Simulation summary

Crystal, Symmetry, Case, Functional, Volume per atom [Å³ per atom]
trigonal GeSi3, P3m1, biaxially strained by +2.4% in the (0001) plane, GFN1-xTB (tight binding), 23.4
orthorhombic CdZnSeS, Pmm2, biaxially strained by -2% in the (001) plane, Stillinger-Weber (force field), 23.2